Computed values

CoAl3 in P63/mmc | r2SCAN | volume: 14 A^3/atom
AsPN2F4 in Cm, no. 8 | PET-MAD-S 1.6+D3(BJ) (machine-learned potential) | volume: 14 A^3/atom
Cr2Co2Ni3Pt in Fmmm, no. 69 | r2SCAN (remark: doubtful) | volume: 12 A^3/atom
BaMgBiF in P4/nmm, no. 129 | r2SCAN+D3(BJ)-ATM | volume: 27 A^3/atom
TiTaRuAl5 in P4/mmm | HSE06 | volume: 15 A^3/atom
CaGa4 in C2/m | r2SCAN | volume: 20 A^3/atom
FeCoNi6 in Fm-3m, no. 225 | EAM (force field) | volume: 11 A^3/atom
InGaS2 in C2/c, no. 15 | PBEsol | volume: 23 A^3/atom
Ag4Al3 in Fmmm, no. 69 | SevenNet-0 (machine-learned potential) | volume: 17 A^3/atom
LiBa3SrBi3O12 in R-3m, no. 166 | MACE-MPA-0+D3(BJ) (machine-learned potential) | volume: 15 A^3/atom
Nd2Cu2Cd in Cmmm | PBEsol | volume: 22 A^3/atom
MnNi2Cu in I4/mmm, no. 139 | PBEsol | volume: 11 A^3/atom